PdIrP (P4/nmm) by HSE06 -> computed E_gap 0.00 eV
Ca4ScPd5 (P4/mmm) by r2SCAN -> Re(ε) at 633 nm -10, imaginary permittivity ε″ at 633 nm 8.1
IrZrAs (Imm2) by r2SCAN -> Im ε_inter at ħω = 3 eV 21, Im ε_inter at ħω = 5 eV 11
Sn3CuNb12 (Pmmm) by r2SCAN -> Bader volume averaged over Nb sites 17.3 Å³, Bader volume averaged over Cu sites 16.3 Å³, Bader volume averaged over Sn sites 22.1 Å³
WErB4 (Pbam) by r2SCAN -> mean Bader charge on erbium atoms 1.70 e, mean Bader charge on tungsten atoms 0.79 e, mean Bader charge on boron atoms -0.62 e
UNBr (P4/nmm) by r2SCAN+rVV10 -> mean Bader charge on uranium atoms 2.25 e, mean Bader charge on nitrogen atoms -1.55 e, mean Bader charge on bromine atoms -0.70 e
KVSe2 (R-3m) by r2SCAN shifted to the HSE06 gap -> static refractive index n(0) 2.58, ε_∞ 6.67, RI at 589 nm 2.82, long-wavelength birefringence 0.359, Δn at 589 nm 0.621, direct absorption edge (α = 1 μm⁻¹) 1.74 eV
RhFe2 (P-3m1) by r2SCAN -> Im ε_inter at ħω = 0.5 eV 50, Im ε_inter at ħω = 0.75 eV 63, Im ε_inter at ħω = 1 eV 42, Im ε_inter at ħω = 1.25 eV 35, Im ε_inter at ħω = 1.5 eV 30, Im ε_inter at ħω = 2 eV 24
TaLiO3 (P2_13) by r2SCAN -> mean Bader charge on lithium atoms 0.91 e, mean Bader charge on tantalum atoms 3.03 e, mean Bader charge on oxygen atoms -1.31 e
Ca6Ag5Sn (Immm) by r2SCAN (remark: metallic, and in good metals electrons carry most of the heat) -> bulk/shear modulus ratio 2.03, longitudinal elastic wave velocity (v_l) 3.74 km s⁻¹, shear wave velocity 2.04 km s⁻¹, average acoustic velocity 2.28 km s⁻¹, Debye temperature 230 K, κ_L,min 0.50 W/m·K
Cu7Cr (Fm-3m) by r2SCAN with spin–orbit coupling -> local orbital moment on Cr for spin quantisation along the a axis -0.015 μB
V2IBr3 (C2/m) by r2SCAN+U+rVV10 -> density-of-states mass m_d* for holes 5.9 m0, N_V (300 K) 3.6e+20 cm^-3, energy separation to the next valence band of the same spin 0.03 eV
AlPtNb (P6_3/mmc) by r2SCAN -> 4d-projected local density of states at the Fermi level per eV per niobium atom 1.00, 5d-projected local density of states at the Fermi level per eV per platinum atom 0.26, 3p-projected local density of states at the Fermi level per eV per aluminum atom 0.34
Cd5CaCl12 (C2/m) by r2SCAN+rVV10 -> electron band mass 0.42 m0
PtHfMg (P4/nmm) by r2SCAN -> ΔH_f -0.79 eV atom⁻¹
TiHfGe4 (Amm2) by r2SCAN -> computed band gap including spin-orbit coupling 0.00 eV
CuK2IBr6 (I4/mmm) by r2SCAN+rVV10 -> minimum Cu–Br interatomic distance 2.34 Å, minimum I–Br interatomic distance 2.75 Å, minimum K–Br interatomic distance 3.86 Å
V2NbRbO8 (Pnma) by r2SCAN -> E_above_hull 0.0 meV per atom, atomisation energy per atom 5.93 eV atom⁻¹, ρ_calc 3.58 g/cm³
Tl5AtF8 (I-4) by HSE06 -> computed E_gap 3.42 eV
WMnCuO6 (P4_2nm) by r2SCAN+U -> band gap pressure coefficient -4.2 meV/GPa, computed hydrostatic deformation potential of the gap (dE_g/dlnV) 0.85 eV, computed rate of change of the minimum vertical gap with the natural logarithm of volume 0.75 eV, d ln μ/d ln V of the magnetic moment μ 0.64, bulk modulus under hydrostatic loading 205 GPa
GaCrV2 (Ama2) by r2SCAN -> plasma energy ħω_p 2.35 eV, root mean square (RMS) electron velocity on the Fermi surface 2.01 ×10⁵ m/s, ρ·λ 19.8 ×10⁻¹⁶ Ω m², smallest intraband plasma frequency 2.23 eV, maximum Drude plasma frequency 2.56 eV, product of resistivity and electron mean free path along the most favourable axis 17.6 ×10⁻¹⁶ Ω m²
Y2Ge2Bi (P4/mbm) by r2SCAN (remark: metallic, and in good metals electrons carry most of the heat) -> bulk/shear modulus ratio 4.84, longitudinal elastic wave velocity (v_l) 3.59 km s⁻¹, shear wave velocity 1.44 km s⁻¹, average acoustic velocity 1.63 km s⁻¹, Debye temperature 168 K, κ_L,min 0.43 W/m·K
Al2CoSc8 (Immm) by r2SCAN -> d ln μ/d ln V of the magnetic moment μ 3.07, bulk modulus under hydrostatic loading 67.1 GPa
C14H10ClNO2 (P-1) by r2SCAN+rVV10 -> mean Bader charge on carbon atoms 0.23 e, mean Bader charge on hydrogen atoms 0.08 e, mean Bader charge on oxygen atoms -1.20 e, mean Bader charge on nitrogen atoms -1.29 e, mean Bader charge on chlorine atoms -0.24 e
DyGdS2Cl2 (Pmm2) by r2SCAN+rVV10 -> ΔH_f -2.52 eV atom⁻¹
Cd4Te4O14 (P-1) by r2SCAN -> electron effective mass m_e* at 9° from a 0.48 m0, conduction-band effective mass at 15° from [01−1] 0.60 m0, conduction-band effective mass at 26° from [011] 3.3 m0
C6H20CuN10 (P-1) by r2SCAN+rVV10 -> m_e* (DOS) 11 m0, conduction band effective density of states N_c at 300 K 9.6e+20 cm^-3, separation between the lowest conduction band and the next one of the same spin 2.45 eV, separation between the spin-up and spin-down conduction band minima 2.50 eV, hole mass 12 m0, density-of-states mass m_d* for holes 8.9 m0
TiFrCl3 (C2/m) by r2SCAN+U+rVV10 -> b-axis hole effective mass 14 m0
C8H12HgN2S2 (C2/c) by r2SCAN+rVV10 -> cell volume per atom 10.2 Å³ per atom
Zn7P10 (Fdd2) by r2SCAN -> mean Bader charge on zinc atoms 0.66 e, mean Bader charge on phosphorus atoms -0.47 e
Ru2Zr3Sc2 (C2/m) by r2SCAN -> unscreened Drude plasma frequency ħω_p 2.68 eV, lowest unscreened intraband plasma energy over electric-field directions 1.95 eV, energy of the lowest plasmon mode 15.86 eV, solar-weighted absorptance of an optically thick sample 43 %, T_vis of a 10 nm film 24 %, spectral extent of optical hyperbolicity 0.00 eV
IrV6Ge (Pm-3) by r2SCAN -> Bader volume averaged over V sites 11.0 Å³, Bader volume averaged over Ir sites 22.4 Å³, Bader volume averaged over Ge sites 18.5 Å³